PET-OMAD-S (machine-learned potential) run on MgPb₄Te₂S₂Se [C2/m] finished: cell volume per atom = 27.5 Å^3/atom
r2SCAN meta-GGA run on Na₂LiAlI₄ [I4/mmm] finished: frequency of the lowest Γ-point optical mode (negative values denote imaginary frequencies) = -76.53 cm⁻¹
HSE06 hybrid DFT run on InAl₃Ga₂N₆ [Cm] finished: computed min. direct gap = 3.726 eV
DD-r2SCANH run on double perovskite strontium aluminum niobate, -1% biaxial strain in the (110) plane finished: computed min. direct gap = 5.464 eV